Simulation summary

Q: What does MACE-MPA-0+D3(BJ) (machine-learned potential) give for the (110) surface of Y2V2O7 [C2/m] (10.7 Å film)?
A: The surface energy γ is 1.04 J/m^2.